Compound	System	Method	Remark	NQCC C_Q for ¹⁷O [MHz]
amorphous InGaZnO4	O atom (bonded to 1 In, 1 Ga and 1 Zn; to 2 In, 1 Ga and 1 Zn without the defect; 2.95 Å from the defect) at an O vacancy (charge 0; the missing O was bonded to 2 In and 2 Zn; nearest metals In at 1.4 Å, Zn at 1.8 Å, In at 2.4 Å, Zn at 2.8 Å and In at 3.8 Å)	LAK on r2SCAN geometries	such values missed their lab check; a learned potential made the glass	4.48